[DFT-r2SCAN] Sb in the Σ5 (001) twist grain boundary of BCC Mo, one solute atom per 0.99 nm² (remark: not checked against measurements): segregation energy to the free surface, referenced to a substitutional solute in bulk Mo, most favourable site on either fracture surface (negative favours segregation) = -3.70 eV
[DFT-HSE06] H_i in the interfacial region of HfO₂ on Si(001), 6.9 Å into the amorphous HfO2 from interface 2, the lower (001) face of Si against HfO2, bonded to 1 O at charge +1, bonded to 2 Hf at charge -1 (remark: one site in one model; one charge is only metastable; this method missed its lab check): (+1/-1) charge transition level below the CBM of amorphous HfO₂ = 1.67 eV
[DFT-HSE06] single F-for-O substitution in an amorphous oxide with cation composition In:Ga:Zn = 3:1:1, at an O site originally bonded to In at 2.12 Å, In at 2.24 Å, In at 2.34 Å, In at 2.37 Å, Fermi level at the conduction band minimum, against ½F2 and ½O2 (remark: a learned potential made the glass; not checked against measurements; one site in one model; includes a lasting rearrangement of the glass): formation energy in charge state +1 = -1.49 eV
[DFT-r2SCAN] NV (space group Fm3̄m, cubic), in shear on (001) along [110], other stresses relaxed (remark: in r2SCAN the structure is unstable, or nearly so, even before it's strained; run without spin, though a magnetic state lies lower at the highest stress): normal strain ε_n across the shear plane at γ = 40.2% = 5.6 %, normal strain ε_n across the shear plane at γ = 42% = 13.7 %
[r2SCAN-D4/SMD//B3LYP-D4] cleavage of the Ti–O bond by H₂O₂ (O–O bond retained) in water for the Ti(OH)F₂-OTi(OH)₃ cluster model of TiO₂, 3 further explicit waters, etchant at 1 mol/L, a path on which the metal first binds the new group (remark: this method missed its lab check; includes the metal's uptake of water; the metal may hold too few waters; forms with a further bridge, which can be much lower, were left out): Gibbs free energy of the third intermediate (bond intact, new non-water ligand on the metal) relative to the separated reactants at 25 °C = -69.8 kJ/mol, ΔG_TS4 relative to the sum of the isolated reactants (Ti-O scission, T = 25 °C) = -28.2 kJ/mol, relative Gibbs energy of the post-reaction complex (25 °C, separated reactants as zero) = -52.6 kJ/mol
[TASK] interstitial O near the a-La₂O₃/a-SiO₂ interface, 4.4 Å into the amorphous La2O3 from interface 1, bonded to 2 La + 1 Si at charge +2, bonded to 2 La + 1 Si at charge -2 (remark: one site in one model; includes a wider rearrangement of the stack; the defect moves or rebonds away from this site; not converged with the cell's size; its depth differs with its charge; the same calculation in HSE06 missed its lab check): effective correlation energy U for defect charge q = +1 = -1.41 eV, effective correlation energy U for defect charge q = 0 = 1.58 eV
[HSE06 on r2SCAN geometries] amorphous InGaZnO₄, Zn atom (bonded to 4 O; 3.63 Å from the defect) at an O vacancy holding one H (charge -1; as H on metal; the missing O was bonded to 1 In and 2 Ga; nearest metals Ga at 1.7 Å, Ga at 1.8 Å, In at 2.4 Å, Zn at 2.8 Å and Zn at 3.2 Å) (remark: such values missed their lab check; a learned potential made the glass; metals trap two of the electrons, and in HSE06 such forms are almost never as stable as charge +1): ⁶⁷Zn quadrupole coupling C_Q (eQV_zz/h) = 24.4 MHz
[DFT-HSE06] monoclinic HfO₂ (space group P2₁/c, monoclinic), Zr on the Hf site adjacent to La on the Hf site, charge +2, spin 3/2, about C1 symmetry, nucleus: Hf with 7 O at 2.00 to 2.30 Å, 7.45 Å from the atom with the most spin (remark: the isotropic part lacks core polarization): smallest-magnitude principal value of the ¹⁷⁷Hf hyperfine tensor = -7.12 MHz, principal component of A(¹⁷⁷Hf) with the second-largest magnitude = -7.97 MHz, largest-magnitude principal value of the ¹⁷⁷Hf hyperfine tensor = -8.72 MHz
[BEEF-vdW on rescaled rev-vdW-DF2 geometries] Si-terminated PtSi(011) with subsurface interstitial N, axes b < a < c, 1.3 N atoms/nm², most stable site 2.37 to 4.73 Å deep (remark: the same calculation in rev-vdW-DF2 missed its lab check on pure metals; reference state: metastable, as a structure with a displaced host atom lies lower): ΔE relative to on-surface N = 0.20 eV
[HSE06 on r2SCAN geometries] amorphous Ga-Zn oxide (Ga:Zn = 1:1), O atom (bonded to 2 Ga and 1 Zn at 1.85 to 1.96 Å), defect-free, quenched sample 8 (remark: such values missed their lab check; a learned potential made the glass): nuclear quadrupole coupling constant C_Q of ¹⁷O = 5.32 MHz
[r2SCAN molecular dynamics] initially adsorbate-free Al(110) slab with O added at an areal density of 1.1 nm⁻², recoil ejection of O from the surface, kick along the outward normal to the O atom, which has 3 O-Al bonds to the surface and is outermost, 0.90 nm² cell at 0 K, one trajectory after a recoil of 9.075 eV: ΔE_pot at 5.24 fs = 0.91 eV, ΔE_pot at 10.98 fs = 2.79 eV, ΔE_pot at 16.57 fs = 4.30 eV, ΔE_pot at 24.68 fs = 5.39 eV, ΔE_pot at 34.31 fs = 6.13 eV, ΔE_pot at 47.81 fs = 7.00 eV
[DFT-PBEsol] hydroxylated α-Al2O3(0001), with 15.3 bridging OH per nm², band of the Si-N stretch of N bonded to two C and Si (one mode per cell) at the reacting site before the step O-H* + O-SiMe2(NMe2)* → (O)2SiMe2* + HNMe2 (earlier: SiMe2(NMe2)2 binds at O-H and loses NMe2 as HNMe2), 1.4 nm² cell (remark: such values missed their lab check in r2SCAN+rVV10; less sure, as it couples to atoms that were held): ν̃_harm = 601 1/cm